Calculated properties

a-In-Zn-O (cation ratio In:Zn = 1:1), O atom (bonded to 2 In and 2 Zn; 2.36 Å from the defect) at interstitial H (charge -1; as H on metal; nearest metals Zn at 1.6 Å, In at 2.1 Å, In at 2.3 Å, Zn at 2.6 Å and Zn at 3.1 Å) by LAK on r2SCAN geometries (remark: such values missed their lab check; a learned potential made the glass; usually not the lowest form at this charge; includes a lasting rearrangement of the glass) => C_Q(¹⁷O) 3.59 MHz
gas-phase ion-pair formation e⁻ + Rh(MeCp) → Rh⁺ + MeCp⁻ + e⁻ by B2GP-PLYP-D3(BJ)//ωB97X-D3(BJ) (remark: not checked against measurements; an atom's spin-orbit lowering may be too small) => thermochemical threshold at 0 K 8.89 eV